* CdGa2SnAs4 (I-42m): r2SCAN (remark: doubtful: the gap is so narrow that the bands may be inverted) hole mass (harmonic mean over directions) 0.046 m_e
* AuRhS2 (R-3m): PBEsol hole mass (harmonic mean over directions) 0.835 m_e, shear modulus (Hill average) 34.87 GPa, Young's modulus (Hill average) 95.48 GPa, elastic constant C11 149.7 GPa, elastic constant C12 71.10 GPa
* barium triselenide (P4/mbm, no. 127): PBEsol hole mass (harmonic mean over directions) 0.560 m_e, shear modulus (Hill average) 29.87 GPa, Young's modulus (Hill average) 74.14 GPa, energy relative to the P-421m structure 37.41 meV/atom, Poisson's ratio (Hill average) 0.241
* MgB$_{2}$Se$_{2}$S$_{2}$ (Cm, no. 8): r2SCAN (remark: doubtful) hole mass (harmonic mean over directions) 0.629 m_e
* ordered Mg$_{0.5}$Cd$_{0.5}$Pb$_{2}$SSe$_{2}$ (Cm, no. 8): r2SCAN (remark: doubtful) hole mass (harmonic mean over directions) 0.422 m_e
* LuSnSbTe$_{4}$ (R3m, no. 160): optB88-vdW hole mass (harmonic mean over directions) 0.540 m_e
* ordered HgIn$_{0.5}$Al$_{0.5}$I$_{2}$ (P1, no. 1): r2SCAN hole mass (harmonic mean over directions) 0.504 m_e
* BaSr2CaO4 (Cmmm): PBEsol (remark: doubtful) hole mass (harmonic mean over directions) 1.016 m_e